Computed values

crystal & symmetry & case & theory & surface energy averaged over both terminations [J/m2] & mean direction-averaged surface stress (tensile positive) [N/m] \\
\hline
C$_{5}$HfTi$_{5}$ & C2/m & (20-1) face, outermost layer Ti, subsurface HfC$_{3}$ and, on the other side, outermost layer Ti$_{3}$C$_{2}$, subsurface Ti & r²SCAN & 2.01 & 3.1 \\
AuNbS$_{2}$ & P-6m2 & (10-11) face, outermost layer Au, subsurface S and, on the other side, outermost layer Nb, subsurface S & r²SCAN & 1.27 & 0.7 \\
GaMnNi$_{2}$ & Fm-3m & (111) face, outermost layer half a layer of Ni, subsurface Mn and, on the other side, outermost layer half a layer of Ni, subsurface Ga & r²SCAN & 1.99 & 2.3 \\
AlNb$_{4}$Se$_{4}$Te$_{4}$ & F-43m & (100) face, outermost layer Te$_{2}$Se, subsurface Se and, on the other side, outermost layer Te$_{2}$Se$_{2}$, subsurface Nb & r²SCAN+rVV10 & 0.47 & 1.1 \\
Ge$_{3}$Rh$_{5}$ & Pbam & (110) face, outermost layer Ge, subsurface Rh and, on the other side, outermost layer 2 Rh, subsurface 2 Ge & r²SCAN & 1.68 & 3.5 \\
B$_{4}$C & P1 & (001) face, outermost layer 2 B, subsurface 2 B, C, C, 2 B, 2 B, B$_{3}$C, 2 B, 2 B, C, C and 2 B and, on the other side, outermost layer B$_{3}$C, subsurface 2 B, 2 B, C, C and B & r²SCAN & 3.15 & 0.1 \\
Cu$_{2}$Ho$_{2}$In & P4/mbm & (110) face, outermost layer Ho, subsurface 2 In and, on the other side, outermost layer Cu, subsurface Ho$_{2}$Cu$_{2}$ & r²SCAN & 1.39 & 1.0 \\
Al$_{7}$Ba$_{2}$Si & P-4m2 & (001) face, outermost layer half a layer of Ba, subsurface Al and AlSi and, on the other side, outermost layer half a layer of Ba, subsurface Al and 2 Al & r²SCAN & 1.01 & 1.3 \\
TiTa3C4 & Pm-3m & (100) surface, ending in Ta2C2 over TiTaC2 and, on the other side, ending in TiTaC2 over Ta2C2 & r²SCAN & 1.69 & 4.2 \\
IrSnZr & P-62m & (0001) face, outermost layer Ir$_{2}$Sn$_{3}$, subsurface Zr$_{3}$Ir and, on the other side, outermost layer Zr$_{3}$Ir, subsurface Ir$_{2}$Sn$_{3}$ & r²SCAN & 1.82 & 0.4 \\
AgCa$_{4}$Mg$_{3}$ & P4/mmm & (001) face, outermost layer Ca, subsurface Mg, Ca, Mg, Ca and Ag and, on the other side, outermost layer Mg, subsurface Ca and Ag & r²SCAN & 0.70 & 0.8 \\
Co(VO)2(PO4)2 & P21/c & (010) surface, ending in O over V and, on the other side, ending in P over CoO4 & r²SCAN+U & 1.28 & 0.8 \\